Q: What does B1WC give for Mg6Te5Se (C2/m)?
A: The computed Eg (direct) is 1.351 eV.

Q: What does MN12-SX give for Sc3Ga3WO12 (R3)?
A: The computed Eg (direct) is 5.229 eV.

Task: estimate the LDA result for In2ZrI6 (P-31m) (at 3 gigapascals).
Answer: computed Eg (direct) 0.425 eV

Q: What does SG4 give for BaScGeF (P4/nmm)?
A: The computed Eg (direct) is 0.578 eV.

Task: estimate the r²SCAN result for HfTi2Se6 (C2/m) (-0.8% biaxial strain in the (001) plane) (remark: doubtful: the gap is so narrow that the bands may be crossed or inverted).
Answer: computed Eg (direct) 0.225 eV

Q: What does HSEsol give for S (Pnnm) (at 1.5 GPa)?
A: The computed Eg (direct) is 3.075 eV.

Q: What does LDA give for C5H5NO3 (Pnma) (at 2 gigapascals)?
A: The computed Eg (direct) is 3.667 eV.

Q: What does r2SCAN0 give for KInS2 (C2)?
A: The computed Eg (direct) is 4.332 eV.

Task: estimate the HSE06 result for double perovskite Ba2YSbO6.
Answer: computed Eg (direct) 5.755 eV and median photon energy of the optical transitions 11.14 eV

Q: What does GLLB-SC give for Se2S (P21) ((001)-plane biaxial strain: -3.6%, cell clamped out of plane)?
A: The computed Eg (direct) is 2.624 eV.

Task: estimate the BEEF-vdW result for LiNbO3-type ZnSnO3 (R3c) ((11-20)-plane biaxial strain: +0.75%).
Answer: computed Eg (direct) 1.044 eV
In experiments on unstrained ZnSnO3 (R3c), the band gap is 3.4 eV.

Task: estimate the HSE06 result for Ge2Te5 (C2/m) (+1.8% shear strain between [100] and [010]).
Answer: computed Eg (direct) 0.730 eV, strain energy 0.086 meV per atom and shear stress τ 0.235 GPa

Q: What does WC give for MgHg2ZnTe4 (P-4m2)?
A: The computed Eg (direct) is 0.448 eV.

Task: estimate the rev-vdW-DF2 result for InSeBr (P63mc).
Answer: computed Eg (direct) 1.420 eV

Q: What does r2SCANh give for RbKSe5 (Cm)?
A: The computed Eg (direct) is 1.588 eV.

Q: What does B3PW91 give for BiAsTe (Pnma)?
A: The computed Eg (direct) is 1.024 eV.

Task: estimate the HSE03 result for Sr10N4SeS3 (P1) ((010)-plane biaxial strain: -3%, cell clamped out of plane).
Answer: computed Eg (direct) 1.634 eV, reciprocal of the direction-averaged inverse hole effective mass 1.890 m_e, strain energy 19.07 meV per atom and direction-averaged in-plane stress σip (positive for tension) -4.255 GPa

Q: What does r²SCAN give for Ca3LaNP2 (Immm)?
A: The computed Eg (direct) is 0.932 eV.

Task: estimate the r²SCAN result for Al3AuO6 (P-1) (at 6 gigapascals).
Answer: computed Eg (direct) 2.175 eV

Task: estimate the SCAN result for BaCaTe2 (P4/mmm) (using the BaSrTe2 cell parameters).
Answer: computed Eg (direct) 2.069 eV

Q: What does DD-RSH-CAM give for CdB2O4 (I4/m) (-1.2% strain applied along the [001] axis)?
A: The computed Eg (direct) is 7.140 eV.

Task: estimate the HSE06 result for MgCd4Zn3Se8 (P3m1) (using the MgCd4Zn3S8 cell parameters).
Answer: computed Eg (direct) 1.982 eV

Q: What does evGW0@r2SCAN give for SrSO (Imm2) (using the CaSO cell parameters)?
A: The computed Eg (direct) is 3.803 eV.

Task: estimate the GGA-PBEsol result for Pb2ZnGe2O7 (P-421m) (at 3 GPa).
Answer: computed Eg (direct) 2.085 eV